We ran r2SCAN on cubic Si7C (space group P-43m) and found that its shear modulus of elasticity is 81 GPa and its Young's modulus is 197 GPa. We ran r2SCAN on monoclinic Rb3Ca2VMo2O12 (space group Cc) and found that its shear modulus of elasticity is 23 GPa and its Young's modulus is 58 GPa. We ran r2SCAN on tetragonal ZnAl2Ge (zinc aluminum germanide) (space group P4/mmm) and found that its shear modulus of elasticity is 15 GPa and its Young's modulus is 43 GPa. When orthorhombic CsBaAsSe4 (space group Pnma) is calculated with r²SCAN+rVV10, the shear modulus of elasticity is 6 GPa and the Young's modulus is 15 GPa. We ran r2SCAN on trigonal Ga5N4 (gallium nitride) (space group P3m1) and found that its shear modulus of elasticity is 79 GPa and its Young's modulus is 204 GPa. We ran r2SCAN on orthorhombic NaZnAlS3 (sodium zinc aluminum sulfide) (space group Pmn2_1) and found that its shear modulus of elasticity is 22 GPa and its Young's modulus is 58 GPa. When trigonal KAl2GeAs (space group P-3m1) is calculated with r²SCAN+rVV10, the shear modulus of elasticity is 32 GPa and the Young's modulus is 78 GPa. When triclinic HoCu3CrTi3O12 (space group P1) is calculated with r²SCAN+U, the shear modulus of elasticity is 63 GPa and the Young's modulus is 167 GPa. When BaSrMn2O6 (space group Fm-3m) is calculated with r²SCAN+U, the shear modulus of elasticity is 124 GPa and the Young's modulus is 302 GPa. When monoclinic Tl2Sn2S5 (thallium tin sulfide) (space group C2/c) is calculated with r²SCAN+rVV10, the shear modulus of elasticity is 15 GPa and the Young's modulus is 40 GPa. When rhombohedral Ca2HfSnN4 (calcium hafnium tin nitride) (space group R-3m) is calculated with r²SCAN+rVV10, the shear modulus of elasticity is 125 GPa and the Young's modulus is 302 GPa. We ran r2SCAN on tetragonal KMn4As3 (potassium manganese arsenide) (space group P4/mmm) and found that its shear modulus of elasticity is 19 GPa and its Young's modulus is 49 GPa. When rhombohedral LiZr2Rh2CuPbSn (space group R3m) is calculated with r²SCAN+rVV10, the shear modulus of elasticity is 42 GPa and the Young's modulus is 114 GPa. When monoclinic BaB2C16 (space group C2/m) is calculated with r2SCAN, the shear modulus of elasticity is 70 GPa and the Young's modulus is 168 GPa. When tetragonal MgCdGe2P4 (space group I-4) is calculated with r2SCAN, the shear modulus of elasticity is 37 GPa and the Young's modulus is 95 GPa. When CsAsO3 (space group P-421c) is calculated with r2SCAN, the shear modulus of elasticity is 10 GPa and the Young's modulus is 25 GPa. We ran r²SCAN+rVV10 on rhombohedral SnPo (space group R3m) and found that its shear modulus of elasticity is 19 GPa and its Young's modulus is 47 GPa. We ran r²SCAN+U on orthorhombic Cs2CuO2 (cesium copper oxide) (space group Immm) and found that its shear modulus of elasticity is 7 GPa and its Young's modulus is 20 GPa. When triclinic Mg8TiSn7N16 (magnesium titanium tin nitride) (space group P1) is calculated with r2SCAN, the shear modulus of elasticity is 66 GPa and the Young's modulus is 170 GPa. We ran r2SCAN on monoclinic KMn4O8 (potassium manganese oxide) (space group Cm) and found that its shear modulus of elasticity is 50 GPa and its Young's modulus is 132 GPa. We ran r2SCAN on Rb2TaSbO6 (space group Fm-3m) and found that its shear modulus of elasticity is 133 GPa and its Young's modulus is 322 GPa. When hexagonal Y2ScS3 (yttrium scandium sulfide) (space group P6_3/mmc) is calculated with r2SCAN, the shear modulus of elasticity is 50 GPa and the Young's modulus is 129 GPa. We ran r2SCAN on zuktamrurite (FeP2) and found that its shear modulus of elasticity is 170 GPa and its Young's modulus is 392 GPa. When CoScO3 (space group R3c) is calculated with r²SCAN+rVV10, the shear modulus of elasticity is 93 GPa and the Young's modulus is 242 GPa. We ran r²SCAN+U on ilmenite-type MnGeO3 (space group R-3) and found that its shear modulus of elasticity is 70 GPa and its Young's modulus is 186 GPa. We ran r²SCAN+rVV10 on monoclinic Dy2O3 (space group C2/m) and found that its shear modulus of elasticity is 72 GPa and its Young's modulus is 189 GPa. Experimentally, Dy2O3 (Ia-3) has a shear modulus of 65 GPa (ceramic, 298 K, extrapolated to zero porosity) and a Young's modulus of 160 GPa (ceramic). When monoclinic Rb4CaO3 (rubidium calcium oxide) (space group Cc) is calculated with r2SCAN, the shear modulus of elasticity is 15 GPa and the Young's modulus is 39 GPa. We ran r2SCAN on monoclinic LiCaTiTaO6 (space group P2_1) and found that its shear modulus of elasticity is 82 GPa and its Young's modulus is 207 GPa. When orthorhombic Be9Sb2SiTe8 (space group Pmm2) is calculated with r²SCAN+rVV10, the shear modulus of elasticity is 42 GPa and the Young's modulus is 102 GPa. We ran r²SCAN+rVV10 on TlYTe2 (space group R-3m) and found that its shear modulus of elasticity is 22 GPa and its Young's modulus is 55 GPa. We ran r2SCAN on trigonal Ni3ZnAl2 intermetallic (space group P-3m1) and found that its shear modulus of elasticity is 64 GPa and its Young's modulus is 170 GPa. When triclinic Li6Zn2Ta5Sb5O30 (space group P1) is calculated with r2SCAN, the shear modulus of elasticity is 105 GPa and the Young's modulus is 254 GPa.